Within DFT (PBEsol), Ti2CrCN2 [Fmm2] is found to have a density of states within about 0.4 eV of the Fermi level of 0.347 states/eV per atom and a largest spin moment on one atom of 1.860 μB.

AuSn [Immm, orthorhombic] was studied in r2SCAN meta-GGA (remark: doubtful: it relaxed to a cell whose proportions differ from the given one's by over 8%), where its density of states within about 0.4 eV of the Fermi level equals 0.469 states/eV per atom.

Within MS-PBEl, Mg3HfTi2Ag6 [Cmmm, orthorhombic] (ε_[100] = -1%, uniaxial) is found to have a density of states within about 0.4 eV of the Fermi level of 0.581 states/eV per atom, a spin polarisation near the Fermi level of 16.99 % and a largest spin moment on one atom of 0.987 μB.

Within PBEsol+D3(BJ), InSbSe4 [P-1, triclinic] is found to have a density of states within about 0.4 eV of the Fermi level of 0.356 states/eV per atom.